DFT results

Within rSCAN, Rh1 V1 Zr2 (P4/mmm, #123) (remark: doubtful: it includes the strain energy of another functional's geometry) is found to have a formation energy per atom of -0.4 eV per atom.
Within r²SCAN, H1 I3 Rb4 (Cmmm, #65) is found to have a formation energy per atom of -1.4 eV per atom.
Within PET-OMAD-S (machine-learned potential), Pb1 S2 Se2 Sn2 Zn1 (P2/m, #10) is found to have a formation energy per atom of -0.4 eV per atom.
ordered In₀.₈Ga₀.₂As (I-4, #82) was studied in r²SCAN, where its formation energy per atom equals -0.4 eV per atom.
Ir2 Mo1 Zr3 (Cmmm, #65) was studied in DFT-LDA (remark: doubtful: it includes the strain energy of another functional's geometry), where its formation energy per atom equals -0.6 eV per atom.
Sc3CoAl3Ga2 (P-62m) was studied in r²SCAN, where its formation energy per atom equals -0.7 eV per atom.
Within r²SCAN, O6 Pb1 Sn3 (R3, #146) is found to have a formation energy per atom of -1.3 eV per atom.
Ca1 H6 Pd1 (R-3m, #166) was studied in revTPSS, where its formation energy per atom equals -0.1 eV per atom.
Within HSE, F1 Ru1 S1 (P3m1, #156) (remark: doubtful: it includes the strain energy of another functional's geometry) is found to have a formation energy per atom of -0.9 eV per atom.
Ag1 Cs2 Sb1 (Cmcm, #63) was studied in HSE, where its formation energy per atom equals -0.5 eV per atom.
Ga2 Li1 Pd1 (Fm-3m, #225) was studied in HSE (remark: doubtful: it includes the strain energy of another functional's geometry), where its formation energy per atom equals -0.6 eV per atom.
Within TM, Li1 Sc1 Zn1 Zr1 (P4mm, #99) (remark: doubtful: it includes the strain energy of another functional's geometry) is found to have a formation energy per atom of 0.0 eV per atom.
Within TM, Nb1 Pt2 Zn3 (P4/mmm, #123) is found to have a formation energy per atom of -0.4 eV per atom.
TaRuRhNi (Pmmm) was studied in HSE (remark: doubtful: it includes the strain energy of another functional's geometry), where its formation energy per atom equals -0.5 eV per atom.
Within GGA-PBEsol, Al3 Sb1 Te2 (Immm, #71) is found to have a formation energy per atom of -0.2 eV per atom.
Within PET-MAD-S 1.6 (machine-learned potential), Al3 Ga1 In3 Sb7 (R3m, #160) is found to have a formation energy per atom of -0.2 eV per atom.
Au1 La1 O1 (P4/nmm, #129) was studied in HSE, where its formation energy per atom equals -2.3 eV per atom.
Ga1 Li2 S4 Sc1 (I-4, #82) was studied in AM05 (remark: doubtful: it includes the strain energy of another functional's geometry), where its formation energy per atom equals -1.2 eV per atom.
ordered Ta₃Te₀.₅S₁.₅ (Amm2, #38) was studied in rVV10, where its formation energy per atom equals -0.5 eV per atom.
Au1 Ca2 Pt1 (Amm2, #38) was studied in GGA-PBEsol, where its formation energy per atom equals -0.8 eV per atom.
Within PET-OMAD-S (machine-learned potential), Ag1 Mo3 (Cmmm, #65) is found to have a formation energy per atom of 0.2 eV per atom.
Mg2ZnCd3Se4Te2 (P1) was studied in GGA-PBEsol, where its formation energy per atom equals -0.7 eV per atom.
Within GGA-PBEsol, Hg2 In3 Na3 Te8 (P-4, #81) is found to have a formation energy per atom of -0.4 eV per atom.
Within r2SCAN+D3(BJ)-ATM, Na6 O1 Te2 (Fm-3m, #225) is found to have a formation energy per atom of -1.2 eV per atom.
Within HSE, Al4 Co3 Ru1 (P4/mmm, #123) is found to have a formation energy per atom of -0.6 eV per atom.
Within GGA-PBEsol, Ba1 Ga1 H5 (F-43m, #216) is found to have a formation energy per atom of -0.3 eV per atom.
Within r²SCAN, Hg3 Mg1 S3 Te1 (Pmn2₁, #31) is found to have a formation energy per atom of -0.5 eV per atom.
Within r²SCAN, Au2 In7 Sn1 (P1, #1) is found to have a formation energy per atom of -0.1 eV per atom.
As2 Ba4 Br1 H1 (R-3m, #166) was studied in r²SCAN, where its formation energy per atom equals -1.5 eV per atom.
Ba1 Cu1 Sn1 Zn1 (R3m, #160) was studied in GGA-PBEsol, where its formation energy per atom equals -0.3 eV per atom.
Ge4 Si7 Sn1 (P3m1, #156) was studied in HSE, where its formation energy per atom equals 0.1 eV per atom.
Within r²SCAN, CaZnHgF6 (Imm2) is found to have a formation energy per atom of -2.7 eV per atom.